Crystal, Symmetry, System, Theory, Remark, Result
Y3InC, "Pm-3m, no. 221", "(110) surface plane, terminated by a half layer of Y over YInC", r2SCAN, -, work function Φ 2.27 eV
Ti3Zn3N, "Fd-3m, no. 227", "neutral zinc vacancy defect, site 16c at 0 0 0, Zn-rich", r2SCAN, -, formation energy E_f 1.70 eV
LaTmO3, "Pnma, no. 62", "(100) surface plane, terminated by 2 O over LaO, from the bulk band edges", r2SCAN, 4f levels left out, ionisation energy 5.89 eV
LaAlO3, "Imma, no. 74", "(001) surface plane, terminated by a half layer of O over O, from the bulk band edges", HSE06, -, ionisation energy 7.53 eV
CsPaCl14, "P1, no. 1", -, r2SCAN+rVV10, -, theoretical energy band gap 1.79 eV
MgIn8, I4/mmm, "(100) surface, ending in half a plane of MgIn2 over 3 In", r2SCAN, -, "Mg surface-atom displacement along the outward normal, referenced to the slab center -0.52 Å; In surface-atom displacement along the outward normal, referenced to the slab center -0.12 Å"
Ni2MnAl, "Fm-3m, no. 225", "one aluminum and one manganese atom with their lattice sites swapped, charge: 0", r2SCAN, -, formation energy of a close antisite pair 0.49 eV
Mg3CdTe4, "P-43m, no. 215", -, r2SCAN+rVV10, -, distance to the convex hull 2 meV per atom; cohesive energy per atom 3.00 eV per atom; theoretical density 4.29 g/cm³; formation energy with SOC -0.890 eV per atom
Fe2(SeO4)3, P21/c, "(010) surface, ending in O (out of Se2O3) over 2 O, O, half a plane of Se, O, Se2O2 (out of Se2O3), O, 2 O, 2 Fe, O, 2 O, O, 2 Fe, 2 O, O, Se2O3, O, 2 O, O and 2 Se", r2SCAN+U, -, surface energy σ 0.64 J m⁻²
AgHg2AlS4, "I-42m, no. 121", "substitutional magnesium on the aluminum site, in the growth that favours it most", r2SCAN with HSE06 band edges, -, defect formation enthalpy with the Fermi energy at midgap 0.68 eV
Y5PtBi2, Pnma, "(001) surface, ending in 2 Y over Y", r2SCAN+rVV10, -, work function Φ 3.06 eV
monoclinic As2Te3, -, "substitutional nickel on the arsenic site, site 4i at 0.29 0 0.86, in the growth that favours it most", r2SCAN+rVV10 with HSE06 band edges, -, "formation energy (charge +1, Fermi level at VBM) 0.52 eV; formation energy (charge 0, Fermi level at VBM) 0.81 eV; formation energy (charge -1, Fermi level at VBM) 1.23 eV; formation energy (charge -2, Fermi level at VBM) 2.29 eV; formation energy (charge -3, Fermi level at VBM) 3.63 eV"